DFT results

alpha-quartz SiO2 (space group P3221), B on Si's site next to N on O's site, charge +1, spin 1/2, about C1 symmetry, nucleus: O with 2 Si at 1.60 to 1.64 Å, 2.88 Å from the atom with the most spin by r2SCAN on HSE06 geometries (remark: in a test radical the isotropic part was over 25% off the all-electron value) -> isotropic ¹⁷O HFCC -3.19 MHz, b(¹⁷O) in A∥ = a + 2b -1.59 MHz
baddeleyite-type HfO$_{2}$, $\mathrm{Fe_{Hf}}$ center, charge -1, spin 5/2, about C1 symmetry, nucleus: O with 2 Hf at 2.02 to 2.03 Å and 1 Fe at 2.06 Å, 2.06 Å from the atom with the most spin by r2SCAN on HSE06 geometries (remark: in a test radical the isotropic part was over 25% off the all-electron value) -> isotropic ¹⁷O HFCC -12.7 MHz, b(¹⁷O) in A∥ = a + 2b -3.78 MHz